At the r2SCAN level, RuAl (space group Pm-3m) (in shear on (110) along [001], other stresses relaxed) (remark: run without spin, though a magnetic state lies lower at the highest stress; past the first instability in r2SCAN) shows a length of the most stretched Ru–Al bond at 21% shear strain of 2.931 angstrom, a length of the most stretched Ru–Al bond at 24.5% shear strain of 2.999 angstrom and a length of the most stretched Ru–Al bond at 28% shear strain of 3.068 angstrom.